{"compound": "InGa2AsP2", "space_group": "C2, #5", "method": "r²SCAN+rVV10", "magnetization M [μB/atom]": 0.0}
{"compound": "Sc2HfAl2C3O2", "space_group": "R3m, #160", "method": "r2SCAN", "magnetization M [μB/atom]": 0.0}